Pd7SnP2 (Fmmm), (110) facet, film 5.9 angstroms in thickness; HSE06; computed E_gap 0.00 eV
Ba2Ca2PBiO (I4mm), Rb atom occupying a Ba lattice site (RbBa) (6-fold site), 1 in every 10 substituted; r²SCAN+SOC (remark: doubtful: it includes the strain energy of another functional's geometry); energy of substitution 1.69 eV
Ta4Mo3Ir (Pmmm); PET-OMat-S (machine-learned potential); formation enthalpy -0.33 eV atom⁻¹
Ti3Mo2Zn (P4/mmm), (101) facet, film 12.0 angstroms in thickness; r2SCAN; E_vac − EF 3.41 eV